## alpha-aluminum(III) oxide, carbon atom occupying an aluminum lattice site, charge +3, C1 but nearly C3 symmetry, local vibrational mode: the 2nd highest of 3
r²SCAN results
remark: its lab check passed, but had no case like this
harmonic vibrational wavenumber: 1383 cm-1
harmonic frequency with ¹³C substituted for ¹²C at the defect C atom: 1343 cm-1
harmonic vibrational frequency with ¹⁸O substituted for ¹⁶O at an O site 1.30 Å from the defect C atom: 1373 cm-1

## InGaZnO4 (amorphous), Zn atom (bonded to 4 O at 1.91 to 2.24 Å), defect-free, quenched sample 2
LAK on r2SCAN geometries results
remark: such values missed their lab check; a learned potential made the glass
⁶⁷Zn quadrupole coupling constant (C_Q): 31.7 MHz

## pristine Ru(0001), Si atom (bonded to 2 Cl, and to 3 Ru of the surface) of intact adsorbed SiCl2, coverage 0.99 per nm²
PBEsol ΔSCF on r2SCAN+rVV10 geometries results
remark: not checked against measurements; at best metastable, as a reacted form is lower
Si 2p3/2 binding energy shift relative to Si bonded to 2 Cl in gas-phase SiCl2, with the work function of the adsorbate-free surface added: -3.89 eV

## dissociation of adsorbed HCN into adsorbed CH and N on the Al/Ir-terminated IrAl(110) surface
optB88-vdW//rev-vdW-DF2 results
remark: the same calculation in rev-vdW-DF2 missed its lab check
forward activation barrier from the adsorbed reactant: 1.30 eV
Ea,app (from the gas-phase reactant): 0.22 eV

## SiO* → O* + Si* on the Si-terminated C54-TiSi2(111) surface
harmonic transition-state theory on r2SCAN+rVV10//rev-vdW-DF2 results
remark: the same calculation in rev-vdW-DF2 missed its lab check on barriers; the surface itself rearranges
log10 of the reverse rate constant in s⁻¹ at 300 °C, per site at unit coverages: 7.8

## amorphous InGaO_x (In/Ga = 3/1), O atom (bonded to 4 In at 2.07 to 2.60 Å), defect-free, quenched sample 2
LAK on r2SCAN geometries results
remark: such values missed their lab check; a learned potential made the glass; the sign means little, as η is near 1
electric quadrupole coupling constant C_Q of the O-17 nucleus: -2.82 MHz

## the reaction acac* → CH3CCHC(CH3)O* + O* on Co/Si-terminated CoSi(100), acac: acetylacetonate
rev-vdW-DF2 results
remark: not checked against measurements
energy change of the surface reaction, each species adsorbed on its own: -0.05 eV

## rhombohedral calcium disilicide (space group R-3m), 0.2 at.% excess Si
RPBE + transition-state theory with r2SCAN vibrations results
remark: the same calculation in r2SCAN missed its lab check on diffusion in compounds; a lower path may exist
activation energy for net-transport (non-tracer) diffusion of Si in the basal plane at 300 °C: 1.46 eV
lg(D⊥c/(cm²/s)) of Si, net-transport non-tracer diffusivity, T = 100 °C: -19.3
lg(D⊥c/(cm²/s)) of Si, net-transport non-tracer diffusivity, T = 300 °C: -13.0
lg(D⊥c/(cm²/s)) of Si, net-transport non-tracer diffusivity, T = 400 °C: -11.1

## beta-trisilicon tetranitride, arsenic atom occupying a silicon lattice site, net spin 1 μB at charge -4 and 0 μB at charge -5
r²SCAN results
remark: it has rearranged away from the named sites; one charge is never the lowest (negative U); an unsure charge correction; the carrier changes its orbital on the way; such barriers missed their lab check, and real ones can be far lower
classical e⁻ capture barrier (CCD curve crossing, q_initial = -4): 0.22 eV
Marcus electron-capture barrier, q = -4: 0.18 eV

## formation of the RuCl3⁺/Cl⁻ ion pair in electron collisions with free RuCl4 molecules
ωB97M-V//ωB97X-D3(BJ) results
remark: not checked against measurements; a ground state's spin is unsure
thermochemical threshold at 0 K: 8.51 eV

## fluorinated monoclinic HfO2(001) with a bridging F density of 7.6 nm⁻², after HF adsorption at 5.7 nm⁻², 1.05 nm² cell
r2SCAN+rVV10 results
remark: a rebuilt layer, which a real surface needn't reach; from a provisional projection; the starting surface has a lower form
pre-modification mean ICOHP of the back bonds to Hf that survive, at surface O that becomes bonded to 1 added H: -7.29 eV
final-state average ICOHP of the unbroken back bonds to Hf of surface O atoms having 1 added H neighbors: -4.87 eV

## first-order saddle point on the gas-phase protolysis pathway from Al(CH3)2Cl + CH3OH to Al(CH3O)(CH3)Cl + CH4, singlet path
ωB97X-D3(BJ) results
absolute frequency of the imaginary mode: 1323 cm-1
length of the additional Al-H bond between the two reactants: 1.79 angstrom
MBO(Al–H) for the additional bond between reactants 1 and 2: 0.15
net Hirshfeld charge on the first reactant moiety: -0.03 e